Computed values

LAK on r²SCAN geometries gives a Zn atom (bonded to 6 O; 2.58 Å from the defect) at interstitial H (charge +1; as a hydroxyl; nearest metals Zn at 2.3 Å, Zn at 2.3 Å, Zn at 2.6 Å, Zn at 2.6 Å and In at 2.8 Å) in a-InGaZnO$_{4}$ (remark: such values missed their lab check; a learned potential made the glass) a zinc-67 quadrupolar coupling C_Q of -23.0 MHz.